Simulation summary

## tetragonal SnLaBa (No. 139)
r2SCAN meta-GGA results
permittivity at 633 nm (ε1): 6.1
permittivity at 633 nm (ε2): 12

## Sc8SiAs3Te4 (R-3m)
r2SCAN meta-GGA results
permittivity at 633 nm (ε1): 6.5
permittivity at 633 nm (ε2): 11

## rhombohedral Al7Au2La3 (No. 166)
r2SCAN meta-GGA results
permittivity at 633 nm (ε1): -3.0
permittivity at 633 nm (ε2): 31

## Ca2Mg3Au2 (C2/m)
r2SCAN meta-GGA results
permittivity at 633 nm (ε1): -14
permittivity at 633 nm (ε2): 12

## rhombohedral Mg2BaLi2Si2 (No. 166)
r2SCAN meta-GGA results
permittivity at 633 nm (ε1): 14
permittivity at 633 nm (ε2): 15

## monoclinic AuY2Ge (No. 11)
r2SCAN meta-GGA results
permittivity at 633 nm (ε1): 2.7
permittivity at 633 nm (ε2): 17

## hexagonal Ga2NiTa6 (No. 189)
r2SCAN meta-GGA results
permittivity at 633 nm (ε1): 3.5
permittivity at 633 nm (ε2): 24

## SrCaPt2Ga2 (P-3m1)
r2SCAN meta-GGA results
permittivity at 633 nm (ε1): -9.5
permittivity at 633 nm (ε2): 13

## Hf4PTe5 (C2/m)
r2SCAN+rVV10 results
permittivity at 633 nm (ε1): 7.5
permittivity at 633 nm (ε2): 19

## CaZn5Ga2 (Immm)
r2SCAN meta-GGA results
permittivity at 633 nm (ε1): -3.6
permittivity at 633 nm (ε2): 24

## tetragonal YbSi3 (No. 139)
r2SCAN meta-GGA results
permittivity at 633 nm (ε1): -2.6
permittivity at 633 nm (ε2): 33

## rhombohedral Bi2AuSr4 (No. 166)
r2SCAN+rVV10 results
permittivity at 633 nm (ε1): 9.3
permittivity at 633 nm (ε2): 6.5